First-principles data

## the reaction IrCl(CO)3* → IrCl(CO)2* + CO* on Al/Ir-terminated IrAl(110) precovered with 5.9 Cl per nm², 1.02 nm² cell
r2SCAN+rVV10//rev-vdW-DF2 results
remark: the same calculation in rev-vdW-DF2 missed its lab check on clean surfaces' barriers; the surface itself rearranges; the layer rearranges into a higher form than its reference, and a lower one may exist; further bonds break past the saddle
energy of the activated complex relative to the reactant in the gas phase: -1.93 eV
ΔE_a,app (covered − clean), with gas-phase reference states: 1.41 eV

## In-Zn-O in the amorphous phase (In:Zn at. ratio 1:2), O atom (bonded to 2 In and 2 Zn; 3.46 Å from the defect) at an O vacancy holding one H (charge +1; as H on metal; the missing O was bonded to 2 In and 1 Zn; nearest metals Zn at 1.8 Å, In at 2.0 Å, In at 2.3 Å, In at 3.2 Å and Zn at 3.5 Å)
HSE06 on r2SCAN geometries results
remark: such values missed their lab check; a learned potential made the glass
¹⁷O quadrupole coupling C_Q (eQV_zz/h): 1.80 MHz

## dissociation of adsorbed SiCl4 into SiCl3* and Cl* on the Ru/Si-terminated (110) surface of CsCl-type RuSi at a F precoverage of 12.3 nm⁻², slab cell with a surface area of 0.97 nm²
harmonic transition-state theory on r2SCAN+rVV10//rev-vdW-DF2 results
remark: the same calculation in rev-vdW-DF2 missed its lab check on clean surfaces' barriers; the surface itself rearranges; the layer rearranges into a lower form than its reference; an adsorbed state may be short-lived; the layer has a lower arrangement that the search missed; counts from the reactant's rearranged layer; the top may be too high, as its layer is in a higher form than the reactant's; may include a further rebuilding of the surface; only an estimate, as no saddle converged; DFT didn't follow the whole path
log10 k_f(200 °C) in s⁻¹: -21.4
log10 k_f(300 °C) in s⁻¹: -15.8
log10 k_f(400 °C) in s⁻¹: -11.9

## amorphous Ga2O3, O atom (bonded to 3 Ga at 1.85 to 1.88 Å) (the lower in coupling of 2 such), defect-free, quenched sample 8
LAK on r2SCAN geometries results
remark: such values missed their lab check; a learned potential made the glass
¹⁷O quadrupole coupling C_Q (eQV_zz/h): 4.54 MHz

## amorphous multicomponent oxide with In, Ga and Zn cations in a mole ratio of 4:1:1, In atom (bonded to 6 O at 2.12 to 2.34 Å), quenched, defect-free, sample ID 6
LAK on r2SCAN geometries results
remark: such values missed their lab check, which had only other elements; a learned potential made the glass
¹¹⁵In quadrupolar coupling constant C_Q: -188 MHz

## 4H-carborundum, antisite carbon on the silicon sublattice paired with antisite silicon on the carbon sublattice, 4H polytype, charge +1, spin 1/2, on the hexagonal site of C and the quasi-cubic site of Si, about Cs symmetry, nucleus: Si with 3 C at 1.85 to 1.87 Å and 1 Si at 2.26 Å, 2.26 Å from the atom with the most spin, mean of 2 alike
PBEsol on HSE06 geometries results
spin density integrated over the atom's Voronoi cell: 0.081 electrons

## Ru(0001), with a quarter layer of O in hcp hollows (2×2), band of the umbrella of CH3 bonded to Ru (one mode per cell) at the reacting site after the step Pt(MeCp)Me3 → Pt(MeCp)Me2* + Me*, 1.0 nm² per periodic cell
DFT (PBEsol) results
remark: such values missed their lab check in r2SCAN+rVV10; the product may have lower forms
harmonic vibrational frequency: 1098 cm-1

## α-quartz SiO2(0001) with 9.7 F per nm², after replacing 1.4 O per nm² by 2 F each, 1.44 nm² cell
r2SCAN+rVV10 results
broken back-bond count per simulation cell: 0

## aminated (001) surface of monoclinic HfO2 with 3.8 bridging NH2 and 3.8 bridging OH groups per nm², surface Hf atom (bonded to 5 O and N, and to F of the adsorbate; 1.3 Å below the adsorbate-free surface's top heavy atom) beside reacted F2 (split into F (on N) and F (on Hf)), surface coverage 0.95 nm⁻²
r2SCAN on r2SCAN+rVV10 geometries results
remark: the surface is metastable, as it has a lower form; other products may be lower
Bader charge on Hf in the ground state: 2.62 e
net Bader charge of the core-ionized hafnium atom, core-hole charge included: 2.77 e

## Ge(110) capped by a monolayer of H, one on each topmost Ge, etch step (*Ge)(*GeH)2GeCl + Cl2(g) → (*GeH)2GeCl2 + *GeCl (Cl2 breaking the Ge-Ge back bond), 1.36 nm² slab cell
HSE06-D3(BJ)//r2SCAN+rVV10 results
remark: not checked against measurements
reaction energy relative to the separated reactants: -2.08 eV

## α-aluminum(III) oxide, substitutional iridium impurity at the aluminum site, charge +2, spin 1, about C1 symmetry, nucleus: O with 3 Al at 1.93 to 2.11 Å and 1 Ir at 1.94 Å, 1.94 Å from the atom with the most spin
HSE06 hybrid DFT results
smallest-magnitude principal value of the ¹⁷O hyperfine tensor: -3.90 MHz
oxygen-17 hyperfine interaction tensor eigenvalue with the middle absolute value: 6.45 MHz
largest-magnitude principal value of the ¹⁷O hyperfine tensor: -13.2 MHz
A_iso^core(¹⁷O): 6.30 MHz

## Ga-Zn-O in the amorphous phase (Ga:Zn at. ratio 2:1), O atom (neighbours Ga at 1.83 Å (which has 4 O), Zn at 1.86 Å (4 O), Zn at 1.95 Å (4 O)), melt-quench model no. 6, without defects, 1 eV smearing, energy calibration from the experimental ZnO peak position
r2SCAN with half a core hole results
remark: such values missed their lab check; a learned potential made the glass
X-ray absorption onset E_onset at the O K edge (0.25 Mb criterion): 532.12 eV
O K-edge absorption centroid position in the 528–548 eV window: 539.27 eV
oxygen K-edge absorption peak energy (1st of 2 peaks): 535.8 eV
energy of the 2nd of 2 maxima in the oxygen K-edge X-ray absorption spectrum: 538.5 eV

## GaN with Si3N4 films on its polar faces, N atom (bonded to 3 Si at 1.71 to 1.80 Å; 0.0 Å from the defect's centre; 3.2 Å into the amorphous Si3N4 from the interface at the Ga face (0001) of GaN) at an N dangling bond (backed by two Si) (charge -1; 3.2 Å into the amorphous Si3N4 from the interface at the Ga face (0001) of GaN) in a stack
r2SCAN ΔSCF on HSE06 geometries results
remark: atoms' shifts narrowly missed their lab check; one small model of the interface; the defect has rebonded away from its first site
N 1s binding energy shift with respect to the same atom without the defect: -0.99 eV

## bare RuAl(110), ordered monolayer of the phosphonic acid C10H6F17O3P (R-PO(OH)2 → RPO3H* + ½ H2, R = 1H,1H,2H,2H-perfluorodecyl), 2.66 molecules per nm², 1 per cell
rev-vdW-DF2 results
remark: this kind of calculation missed its lab check; r2SCAN+rVV10's magnetism here may be an artefact
film thickness from the topmost atom of the uncoated substrate to the topmost atom of the monolayer, ignoring hydrogen: 12.5 Å

## In-Zn-O in the amorphous phase (In:Zn at. ratio 1:5), Zn atom (bonded to 4 O; 3.96 Å from the defect) at interstitial H (charge +1; as a hydroxyl; nearest metals Zn at 2.3 Å, Zn at 2.4 Å, Zn at 2.5 Å, Zn at 2.5 Å and Zn at 2.8 Å)
LAK on r2SCAN geometries results
remark: such values missed their lab check; a learned potential made the glass
QCC C_Q for Zn-67: 23.4 MHz

## clean InP(110) surface after uptake of 10.9 Cl atoms/nm², removal of one surface atom as InCl(g), 1.47 nm² slab cell
HSE06//r2SCAN+rVV10 results
remark: not checked against measurements; a rebuilt layer, which a real surface needn't reach; an upper bound
removal energy at the easiest site found, with any ligands taken from the surface: 1.44 eV

## reaction Ir(C2H4)2(Cp)* + O* → Ir(cyclo[CCHCHCHCH])(C2H4)2* + OH* on Ir(111) precovered with 7.4 O per nm², slab cell with a surface area of 1.61 nm²
r2SCAN+rVV10//rev-vdW-DF2 results
remark: the same calculation in rev-vdW-DF2 missed its lab check on clean surfaces' barriers; the clean surface was searched harder than the layer; the clean surface's cell may differ in width
ΔE_a,app (covered − clean), with gas-phase reference states: 0.55 eV

## all-amorphous Al2O3-on-InGaZnO4 stack, O atom (bonded to 3 Al at 1.73 to 1.90 Å; 4.3 Å from the defect's centre; 2.1 Å into the amorphous Al2O3 from the interface) at an O vacancy with 2 N in place of 2 O beside it (charge 0; 0.6 Å into the amorphous InGaZnO4 from the interface) in a stack
HSE06 hybrid DFT results
remark: one small model of the interface; includes a wider rearrangement of the stack
q_O (IAO, ground state): -0.91 e

## bare hexagonal La2O3(0001), Hf atom (bonded to 3 N and 5 C, and to O of the surface) of intact adsorbed HfCp(NMe2)3, coverage 0.83 per nm²
PBEsol ΔSCF on r2SCAN+rVV10 geometries results
remark: not checked against measurements; a little less sure, as it converged slowly; less sure for a transition metal in a compound
ΔBE(Hf 4f7/2) relative to Hf bonded to 3 N and 5 C in HfCp(NMe2)3(g): 0.02 eV

## CCCHC(CF2)O* → CCCHC(CF)O* + F* on Al/Cu-terminated θ-CuAl2(101)
optB88-vdW//rev-vdW-DF2 results
remark: the same calculation in rev-vdW-DF2 missed its lab check
activation energy (E_a) relative to the adsorbed reactant state: 0.47 eV

## β-Si3N4(0001) with surface densities of 6.0 nm⁻² for NH2 and 6.0 nm⁻² for NH, band of the symmetric Si-Cl stretch of Cl bonded to Si (mixed with the skeletal bend at SiH bonded to two Cl and N; one mode per cell) at the reacting site after the step N-H* + SiHCl3 → N-SiHCl2* + HCl, 1.5 nm² per periodic cell
DFT (PBEsol) results
remark: not checked against measurements; the product may have lower forms; less sure, as it couples to atoms that were held; rough, from few k-points
sum of the two in-plane components of the infrared intensity per cell: 27 km/mol

## SnS-type single-layer SnGeSeTe (top sublayer Ge + Te, bottom sublayer Sn + Se), fixed-lattice uniform reversal, at the transition state
r2SCAN+rVV10 results
remark: not checked against measurements
Sn–Te interatomic distance around Sn with 5 nearest neighbours: 2.88 Å
shortest Sn-Se bond distance (Sn coordination number 5): 2.91 Å
max d(Sn-Se) for CN(Sn) = 5: 3.23 Å
Ge–Se interatomic distance around Ge with 5 nearest neighbours: 2.49 Å
shortest Ge-Te bond distance (Ge coordination number 5): 2.92 Å
max d(Ge-Te) for CN(Ge) = 5: 3.24 Å

## the reaction Rh(acac)(CO)2* → Rh(acac)(CO)* + CO* on Rh(111) precovered with 15.9 Zn per nm², 1.57 nm² cell, acac: acetylacetonate
harmonic transition-state theory on RPBE//rev-vdW-DF2 results
remark: may be too fast, as any rise to the separated fragments isn't counted
log10 of the reactive sticking coefficient at 300 °C: -16.9

## a-HfO2/ML-WSe2, O atom (bonded to 3 Hf at 2.03 to 2.24 Å; 2.1 Å from the defect's centre; 1.3 Å into the amorphous HfO2 from the interface) at an O vacancy (charge 0; 1.5 Å into the amorphous HfO2 from the interface) in a stack
HSE06 ΔSCF on HSE06+D3(BJ) geometries results
remark: atoms' shifts narrowly missed their lab check; one small model of the interface
O 1s binding energy shift with respect to the same atom without the defect: 0.53 eV

## V_O near the SiO2/4H-SiC(1-100) interface, z = 5.5 Å into a-SiO2 (z = 0 at interface 1), bonding neighbors: 2 Si
TASK results
remark: one site in one model; a metastable level in HSE06; the same calculation in HSE06 missed its lab check
thermodynamic transition level ε(+2/+1) relative to the 4H-SiC valence band maximum: 0.44 eV
thermodynamic transition level ε(+1/0) relative to the 4H-SiC valence band maximum: 0.22 eV

## hafnium zirconate in Pc, no. 7, substitutional nitrogen impurity at the oxygen site paired with a substitutional tantalum impurity at the hafnium site, polar orthorhombic phase, Hf and Zr in alternate (001) planes, charge +1, spin 1/2, on the O site with 2 Hf and 1 Zr at a mean 2.11 Å, about C1 symmetry, nucleus: Zr with 6 O at 2.03 to 2.26 Å and 1 N at 2.28 Å, 2.28 Å from the atom with the most spin
r2SCAN on HSE06 geometries results
remark: not checked against measurements; this charge is never the stable one
quadrupolar coupling constant of ⁹¹Zr: -23.8 MHz

## diamond cubic Si in Fd-3m, Sn on Si's site next to interstitial Cu, charge 0, spin 1/2, about C2v symmetry, nucleus: Si with 3 Si at 2.34 to 2.37 Å, 1 Cu at 2.44 Å and 1 Sn at 2.59 Å, 2.44 Å from the atom with the most spin, mean of 2 alike
DD-PBE0 on HSE06 geometries results
remark: probably depends on the cell's size
spin density integrated over the atom's Voronoi cell: 0.014 electrons

## step cyclo[C(CH3)(SiI3)CHCHCHCH]* → (C5H4CH3)* + SiI3* on Si-terminated ZrSi2(021) (axes c < a < b)
harmonic transition-state theory on RPBE//rev-vdW-DF2 results
remark: the reactant is unbound in this method, so this means little
log10 k_f(200 °C) in s⁻¹: 4.3
log10 k_f(300 °C) in s⁻¹: 6.1
log10 k_f(400 °C) in s⁻¹: 7.3

## the gas-phase protolysis RuOF4 + CH3OH → RuO(CH3O)F3 + HF
PBE0-D3(BJ)//ωB97X-D3(BJ) results
remark: the same calculation in ωB97M-V missed its lab check on transition metals' reaction enthalpies
enthalpy change of the reaction at 298 K: -55.1 kJ/mol

## vacant O site in amorphous Sn–Zn oxide (Sn:Zn = 2:1)
DD-PBE0 results
remark: a learned potential made the glass; not checked against measurements
σ(E_m,min) over sites, single vacancy hop, q = +2: 0.44 eV

## aqueous reaction of water with the InN model cluster InF2(H2O)-NHIn(OH)2(H2O) that breaks the In–N bond, hydrolysis in pure water, 3 additional explicit water molecules
ωB97M-V/SMD//B3LYP-D4 results
remark: this method missed its lab check; includes the metal's uptake of water; the metal may hold too few waters; forms with a further bridge, which can be much lower, were left out
reactant complex (RC) electronic energy relative to infinitely separated reactants: -117.8 kJ/mol
electronic energy of the transition state relative to the separated reactants (In-N breaks and H transfer): -50.2 kJ/mol
E_el(product complex) − E_el(separated reactants): -118.1 kJ/mol

## CH3 on NbSi2(10-12) with Si termination and an Br precoverage of 6.5 per nm², slab cell with a surface area of 1.53 nm²
r2SCAN+rVV10//rev-vdW-DF2 results
remark: the same calculation in rev-vdW-DF2 missed its lab check on clean surfaces; the surface itself rearranges
ΔE_ads (negative for stable adsorption): -1.92 eV
change in adsorption energy relative to the clean surface (positive = weaker binding): 0.60 eV